First-principles data

polar orthorhombic (Pca21) ZrO2 with Y on 12.5% of the cation sites, Si on 6.25% of the cation sites and compensating vacancies on 3.12% of the O sites, stress-free, one quasi-random Zr26Y4Si2O62 cell by LDA (remark: not checked against measurements; the polar phase is strongly distorted) => K_VRH 196 GPa, G_H 79 GPa